At the r²SCAN+rVV10 level, the reaction MoCl5 → MoCl5* (between the inhibitors) at a full inhibitor layer of butanethiol (bound by BuSH → C4H9S* + ½ H2; 5.9 per nm²) on bare Mo(110) slab (slab cell with a surface area of 1.54 nm²) (remark: not checked against measurements; the adsorbed precursor is ionized, so this holds only at about one per cell; the inhibitors move aside, over an unknown barrier; the top may be a constrained point on the way into the layer) shows a ΔE‡ (from the adsorbed state) of 2.62 eV.
At the r²SCAN+rVV10 level, the reaction Ge2H6(g) + H* → GeH3* + GeH4(g) (exchange with a surface group; the molecule's Ge atom gives one of its own H atoms to the leaving group, and takes the surface's) at a surface Si atom on H-covered Si0.75Ge0.25(001)-2×1, strained to the lattice of Si (−1.0%) (2.36 nm² cell) (remark: not checked against measurements; one random arrangement of the alloy; the saddle covers only part of the step) shows a transition-state energy relative to the adsorbed state of 1.63 eV, a transition-state energy relative to the separated reactants of 1.27 eV, an E_a,rev (from adsorbed products) of 1.58 eV and a maximum uphill energy along the full pathway through desorption, from any state to any later one of 1.63 eV.
According to HSE06-D3(BJ)//r²SCAN+rVV10 with a ωB97M-V cluster correction, the reaction SiH2Cl2(g) → SiHCl2* + H* (dissociative adsorption) at the two atoms of one dimer (bare Ge and bare Ge) on 2×1-reconstructed Ge(001), otherwise H-terminated (lateral cell area of 2.56 nm²) (remark: r2SCAN+rVV10 missed its lab check on barriers) has a transition-state energy relative to the adsorbed state of 0.75 eV, a transition-state energy relative to the separated reactants of 0.18 eV, an activation energy of the reverse reaction of 2.09 eV and an overall reaction barrier, maximum energy rise from any state to a subsequent state of 0.75 eV.
At the ωB97M-V//r²SCAN+rVV10 level, the reaction Ru(tmm)(CO)3 → RuC7H6O3* (in which the surface's Si-N bond parts; Ru(tmm)(CO)3 = tricarbonyl(trimethylenemethane)ruthenium) on a-Si3N4 surface at coverages of 4.3 nm⁻² for F and 4.3 nm⁻² for NH (slab cell with a surface area of 1.16 nm²) (remark: r2SCAN+rVV10 missed its lab check on barriers; its edge-sharing tetrahedra may be unusually reactive; one patch of a glass that a learned potential made; the slab has a lower form) shows a ΔE‡ (from the adsorbed state) of 2.23 eV and a transition-state energy relative to the separated reactants of 1.50 eV.